DFT results

r²SCAN gives ilmenite-type zinc metagermanate ((11-20) plane strained biaxially by +3%, remaining dimensions unchanged) a strain energy per atom of 21.50 meV atom⁻¹ and an average of the two in-plane principal stresses (tension taken as positive) of 10.57 GPa.